DFT results

Calculations on In3SeS (space group P2/m, No. 10) with HISS yield a volume per atom of 25.9 Å³ per atom.

With MACE-MPA-0 (machine-learned potential), we obtain for YBC (space group P-6m2, No. 187) (remark: doubtful: the cell and its end members may not have kept one structure) a mixing energy relative to YB2 and YC2 in the P6/mmm structure of -85.64 meV per atom.

With r²SCAN, we obtain for Cs3WO3F3 (space group R3, No. 146) a bulk modulus of 33 GPa.

Calculations on Mo2PtNi (space group I4/mmm, No. 139) with SCAN yield a calculated VBM–CBM gap of 0.00 eV.

With SCAN, we obtain for V6CoSe2 (space group P-62m, No. 189) (on the lattice of Ti6CoSe2) (remark: doubtful) a calculated VBM–CBM gap of 0.00 eV.

With PBEsol, we obtain for Sr2PbSiCl2 (space group C2/c, No. 15) (remark: doubtful: it relaxed to a cell whose proportions differ from the given one's by over 8%) a bulk modulus of 26 GPa.

With PET-OMAD-S (machine-learned potential), we obtain for PbGeSi2O8 (space group Immm, No. 71) a bulk modulus of 225 GPa.

With LDA, we obtain for Ti2WNi (space group Fm-3m, No. 225) (+1.5% uniaxial strain along [001], other dimensions held) a calculated VBM–CBM gap of 0.00 eV.

With HSE06, we obtain for WGe5C6 (space group C222, No. 21) (at 3 GPa) a near-Fermi-level density of states (DOS, window half-width ≈ 0.4 eV) of 0.259 states/eV per atom.

With HSE06, we obtain for RuSn2 (space group I4/mcm, No. 140) (+2% biaxial strain in the (110) plane) a near-Fermi-level density of states (DOS, window half-width ≈ 0.2 eV) of 0.472 states/eV per atom, an E_strained − E_unstrained of 12.18 meV per atom and an avg. in-plane stress (+ = tension) of 4.848 GPa.

Calculations on K3ClBr2 (space group P-3m1) with WC yield a calculated VBM–CBM gap of 4.51 eV.

Calculations on AgHg2AlTe4 (space group I-42m) (at 1.5 GPa) with PET-MAD-S 1.6+D3(BJ) (machine-learned potential) yield a volume per atom of 31.5 Å³ per atom.

Calculations on AgCuAl2Se4 (space group I-42m) with r²SCAN yield a calculated minimum direct band gap of 1.094 eV.

With r²SCAN, we obtain for Cu2GaBTe4 (space group I-4) (+1% uniaxial strain along [100], other dimensions held) an average nearest-neighbor distance ⟨d_NN⟩ of 2.422 Å, a minimum distance from Ga to its nearest neighbors of 2.638 Å and a d_max from Ga to its first coordination shell of 2.639 Å.

Calculations on Ge3S5Se (space group Cm, No. 8) with PET-MAD-S 1.6+D3(BJ) (machine-learned potential) yield a G_VRH of 23.10 GPa, an aggregate Young's modulus Y (VRH) of 59.37 GPa and a ν (Hill average) of 0.285.

Calculations on CdHg3Se2Te2 (space group Cmm2, No. 35) (on the lattice of MgHg3Se2Te2) with HSE06 yield a calculated VBM–CBM gap of 0.20 eV.

With HSE06, we obtain for ZrAuIn (space group F-43m, No. 216) a calculated VBM–CBM gap of 0.69 eV.

With r²SCAN, we obtain for Sn3Ge4C3 (space group Cm, No. 8) a maximum zone-centre phonon frequency ω_max of the modelled cell of 689.0 cm⁻¹.

Calculations on GaAl3P3Sb (space group Amm2, No. 38) with PBEsol yield a polycrystalline shear wave velocity of 3.470 km/s and a Θ_D (elastic) of 407.7 K.

Calculations on BaZnBiBr (space group R-3m, No. 166) with r2SCAN+SOC yield a volume per atom of 34.8 Å³ per atom.

Calculations on In2AlPSb2 (space group I-4m2, No. 119) with PET-OMAD-S (machine-learned potential) yield a stiffness matrix element C44 of 32.34 GPa, a ν (Hill average) of 0.290, an empirically predicted hardness H_V of 3.723 GPa, an isotropic aggregate V_P of 4.090 km/s, a polycrystalline shear wave velocity of 2.223 km/s and a Θ_D (elastic) of 239.1 K.

Experiment gives unstrained Sn (α, Fd-3m) a band gap of 0.0 eV (300 K). Calculations on α-tin (space group Fd-3m, No. 227) (+3% biaxial strain in the (001) plane) with MVS yield a calculated minimum direct band gap of 0.625 eV.

Calculations on ZnSnSbBi (space group R3m, No. 160) with PET-OMat-S (machine-learned potential) (remark: metallic, and in good metals electrons carry most of the heat; the lattice part leaves out scattering by electrons, so may be too high) yield a lowest Γ-point phonon frequency excluding acoustic modes (imaginary reported as negative) of 24.43 cm⁻¹, an average lattice thermal conductivity at 300 K of 4.370 W/m-K, a κ_ph(300 K) perpendicular to the c axis of 4.835 W/m-K, a lattice thermal conductivity in the c direction at 300 K of 3.440 W/m-K and an average κ_L at 300 K (isotopically pure) of 4.407 W/m-K.

With Stillinger-Weber (force field), we obtain for ordered Zn0.5Hg0.5Se (space group P3m1, No. 156) a bulk modulus of 59 GPa.